Computed values

compound & functional & specific interfacial energy [J/m^2] \\
\hline
α-FeSi$_{2}$/β-Ga$_{2}$O$_{3}$(100) Schottky junction & r2SCAN & -0.11 \\
Hf$_{3}$Si$_{2}$/c-BN(110) Schottky junction & r2SCAN & 3.66 \\
MoIr on InP(001) & r2SCAN & 0.77 \\
VB$_{2}$/SiGe(110) Schottky junction & r2SCAN & 1.57 \\
VB2 on InAlAs2(001) & r2SCAN & 1.72 \\
TaB/GaN(0001) Schottky junction & r2SCAN & 1.44 \\
ZrN/β-Ga$_{2}$O$_{3}$($\bar{2}$01) Schottky junction & r2SCAN & -1.53 \\
Hf/InAs(100) Schottky junction & r2SCAN & -0.60 \\